First-principles data

crystal; space group; functional; atomic volume [Å^3/atom]
HfMg₂GeO₆; R3; PBE; 11.1